According to PBEsol, H replacing N (H_N) (site 1 of 3) in Ta2W3C2N3 (space group P3m1, no. 156) (doped with 16.7% hydrogen) has a ⟨d_NN⟩ (dopant site, 6-fold coordination) of 2.143 Å and a per-atom volume change ΔV/V_0 of -0.340 %.
According to PBE, the (10-11) surface of RhCo (space group R-3m) (9.0 Å film) (remark: doubtful: it includes the strain energy of another functional's geometry) has a surface energy per unit area of 2.35 J/m2.
According to LDA, a neutral N vacancy (V_N) (next to 3 Si and 1 Zn) in ZnSiN2 (space group P3m1, no. 156) (36 atoms/cell) (remark: doubtful) has a net μ_spin per cell of 0.102 Bohr magnetons and a maximum local spin moment of 0.009 Bohr magnetons.
At the PBE level, Ga3AlAs3Sb (space group P3m1, no. 156) shows a lowest optical phonon frequency at Γ (imaginary shown as negative) of 40.23 1/cm.
According to PBEsol, the (100) face of Pb6S5Se (space group C2/m, no. 12) (6.3-Å-thick slab) has an E_vac − E_F of 4.21 eV.
At the optB88-vdW level, a neutral O vacancy (V_O) in CrOCl (space group Pmmn, no. 59) (24 atoms/cell) shows a computed widest gap in the density of states around E_F of 0.543 eV and a computed energy separation between the highest filled and lowest empty states of 0.543 eV. In the lab, undoped CrOCl (Pmmn) shows a band gap of 2.8 eV.
At the PBE+D3(BJ) level, LaGaTe3 (space group P3m1, no. 156) shows a V/N of 34.4 Å^3/atom.
At the PBE+D3(BJ) level, ordered SnS0.5Se1.5 (space group P21/m, no. 11) shows a V/N of 24.9 Å^3/atom.